First-principles data

With r2SCAN, we obtain for the ScSi(2 1 0) surface (Pnma, orthorhombic) (remark: on (210), next to Sc) a r2SCAN H$_{2}$(g) dissociative chemisorption barrier of 0.22 eV, an activation barrier E$_{a}$ for H$_{2}$(ads) dissociation calculated with the r2SCAN functional of 0.47 eV and a transition-state (TS) energy for H$_{2}$ splitting at the r2SCAN level of 0.22 eV. With the study of a molecule's splitting in DFT (r2SCAN, on a path from the gas that only a learned potential relaxed), we obtain for the TaSr$_{2}$Na$_{3}$O$_{6}$(1 0 3) surface (Fddd, orthorhombic) (remark: on (103)) a r2SCAN H$_{2}$(g) dissociative chemisorption barrier of 0 eV. Calculations on the Zr$_{4}$Tl$_{2}$N$_{3}$(0001) surface (R$\bar{3}$m, rhombohedral) with r2SCAN (remark: on (0001), next to Tl) yield a r2SCAN H$_{2}$(g) dissociative chemisorption barrier of 1.04 eV, a transition-state (TS) energy for H$_{2}$ splitting at the r2SCAN level of 1.04 eV and an E$_{FS}$(H$_{2}$ dissociation, adjacent fragments, r²SCAN) of 0.45 eV. With r2SCAN, we obtain for the (100) surface of half-Heusler YPdSb (F-43m) (remark: on (100), with the saddle 0.03 eV below the gas) a r2SCAN H$_{2}$(g) dissociative chemisorption barrier of 0 eV. Calculations on the SnCdRhLi(1 1 1) surface (F$\bar{4}$3m, cubic) with r2SCAN (remark: on the Cd side of (111), nearest to Rh) yield a r2SCAN H$_{2}$(g) dissociative chemisorption barrier of 0.13 eV and a transition-state (TS) energy for H$_{2}$ splitting at the r2SCAN level of 0.13 eV. Calculations on the (0001) surface of InHf2ZrS6 (R-3) with r2SCAN (remark: on (0001), next to Hf, S and Zr) yield a r2SCAN H$_{2}$(g) dissociative chemisorption barrier of 2.56 eV and a transition-state (TS) energy for H$_{2}$ splitting at the r2SCAN level of 2.56 eV. With r2SCAN, we obtain for the C49 ZrSi$_{2}$(0 2 1) surface (remark: on (021), next to Si and Zr) a r2SCAN H$_{2}$(g) dissociative chemisorption barrier of 0.26 eV, an activation barrier E$_{a}$ for H$_{2}$(ads) dissociation calculated with the r2SCAN functional of 0.34 eV, a transition-state (TS) energy for H$_{2}$ splitting at the r2SCAN level of 0.26 eV and an E$_{FS}$(H$_{2}$ dissociation, adjacent fragments, r²SCAN) of -0.07 eV. Calculations on the Hf$_{2}$BBi$_{2}$(0001) surface (P$\bar{3}$m1, trigonal) with r2SCAN (remark: on (0001), nearest to Bi) yield a r2SCAN H$_{2}$(g) dissociative chemisorption barrier of 2.23 eV and a transition-state (TS) energy for H$_{2}$ splitting at the r2SCAN level of 2.23 eV. With r2SCAN, we obtain for the Bi$_{2}$Ir$_{3}$Fe$_{3}$V$_{4}$Ti$_{6}$(0 0 1) surface (I$\bar{4}$m2, tetragonal) (remark: on (001), next to V) a r2SCAN H$_{2}$(g) dissociative chemisorption barrier of 0.97 eV, an activation barrier E$_{a}$ for H$_{2}$(ads) dissociation calculated with the r2SCAN functional of 1.21 eV and a transition-state (TS) energy for H$_{2}$ splitting at the r2SCAN level of 0.97 eV. Calculations on the Ga$_{4}$InRh$_{4}$Li(2 1 0) surface (P4/m, tetragonal) with r2SCAN (remark: on (210), nearest to Li and Rh) yield a r2SCAN H$_{2}$(g) dissociative chemisorption barrier of 0.28 eV, an activation barrier E$_{a}$ for H$_{2}$(ads) dissociation calculated with the r2SCAN functional of 0.39 eV and a transition-state (TS) energy for H$_{2}$ splitting at the r2SCAN level of 0.28 eV. Calculations on the NS$_{2}$AsF$_{6}$(1 1 $\bar{1}$) surface (C2/m, monoclinic) with r2SCAN (remark: on (11−1), next to S) yield a r2SCAN H$_{2}$(g) dissociative chemisorption barrier of 0.96 eV, an E$_{FS}$(H$_{2}$ dissociation, adjacent fragments, r²SCAN) of -0.49 eV and a transition-state (TS) energy for H$_{2}$ splitting at the r2SCAN level of 0.96 eV. Calculations on the NbSc$_{15}$Bi$_{12}$Ca$_{16}$S$_{20}$(01$\bar{1}$8) surface (R3m, rhombohedral) with r2SCAN (remark: on the Ca6Bi4Sc5S10 side of (01−18), next to Nb) yield a r2SCAN H$_{2}$(g) dissociative chemisorption barrier of 0.05 eV, an activation barrier E$_{a}$ for H$_{2}$(ads) dissociation calculated with the r2SCAN functional of 0.38 eV and a transition-state (TS) energy for H$_{2}$ splitting at the r2SCAN level of 0.05 eV.